With r²SCAN, we obtain for tetragonal MgZn₄Te₅ in I4̄m2 a density of 5.188 g/cm³, a mean distance to the nearest neighbour of 2.667 Å, a lattice constant a of 4.365 Å, a lattice constant c of 31.04 Å and a mean distance from the Te site to its 4 nearest neighbours of 2.679 Å.
With GGA-PBEsol, we obtain for trigonal Cd₃HgSn₄Se₄ in P3m1 a density of 7.283 g/cm³, a mean distance to the nearest neighbour of 2.834 Å, a lattice constant a of 8.022 Å, a lattice constant c of 5.435 Å, a mean distance from Hg to its 6 nearest neighbours of 3.005 Å and a mean distance from Cd to its 6 nearest neighbours of 2.948 Å.
Calculations on orthorhombic KNaMgZnP₂ in Pmm2 with r²SCAN yield a density of 2.677 g/cm³, a mean distance to the nearest neighbour of 2.756 Å, a mean distance from Mg to its 4 nearest neighbours of 2.553 Å and a mean distance from Zn to its 4 nearest neighbours of 2.553 Å.
With r²SCAN, we obtain for tetragonal ZrV in P4/nmm a density of 6.490 g/cm³, a mean distance to the nearest neighbour of 2.738 Å, a lattice constant a of 3.198 Å, a lattice constant c of 7.115 Å and a mean distance from the V site to its 13 nearest neighbours of 2.901 Å.
With r²SCAN, we obtain for Ti2Zn2NiCuAl2 in P-4m2 a density of 6.082 g/cm³, a mean distance to the nearest neighbour of 2.607 Å, a lattice constant a of 4.273 Å, a lattice constant c of 6.020 Å and a mean distance from the Zn site to its 8 nearest neighbours of 2.614 Å.
Calculations on orthorhombic TaCr₂N in Cmmm with r²SCAN yield a density of 10.73 g/cm³, a mean distance to the nearest neighbour of 1.985 Å, a lattice constant a of 4.290 Å, a lattice constant b of 7.532 Å, a lattice constant c of 2.865 Å and a mean distance from the Cr site to its 2 nearest neighbours of 1.932 Å.
With r²SCAN, we obtain for LiLuC in F-43m a density of 7.632 g/cm³, a mean distance to the nearest neighbour of 2.393 Å, a lattice constant a of 5.526 Å and a mean distance from the Lu site to its 4 nearest neighbours of 2.393 Å.
With r2SCAN+rVV10, we obtain for SnCdSe2 in P63mc a density of 5.541 g/cm³, a mean distance to the nearest neighbour of 2.690 Å, a lattice constant a of 4.154 Å, a lattice constant c of 15.61 Å and a mean distance from the Cd site to its 4 nearest neighbours of 2.641 Å.
Calculations on orthorhombic Rb₂Na₂HfTe₄ in C222 with r²SCAN yield a density of 3.909 g/cm³, a mean distance to the nearest neighbour of 3.062 Å, a lattice constant a of 7.149 Å, a lattice constant b of 15.07 Å, a lattice constant c of 7.143 Å and a mean distance from the Rb site to its 14 nearest neighbours of 4.314 Å.
With GGA-PBEsol, we obtain for triclinic ScTeSe in P1 a density of 5.995 g/cm³, a mean distance to the nearest neighbour of 2.773 Å, a mean distance from Te to its 4 nearest neighbours of 2.901 Å and a mean distance from Se to its 4 nearest neighbours of 2.839 Å.
With r²SCAN, we obtain for cubic NbPt₃ in Pm3̄m (+0.5% (001) biaxial strain) a density of 17.88 g/cm³, a mean distance to the nearest neighbour of 2.808 Å, a shortest distance from Nb to its first shell of neighbours of 2.808 Å, a longest distance from Nb to its first shell of neighbours of 2.824 Å and a strain normal to the (001) plane of -0.615 %.
With r²SCAN, we obtain for monoclinic Tl₃SbS₃ in Cm a density of 5.983 g/cm³, a mean distance to the nearest neighbour of 2.583 Å, a lattice constant a of 14.84 Å, a lattice constant b of 4.288 Å, a lattice constant c of 7.489 Å and a β of the conventional cell of 104.5 °.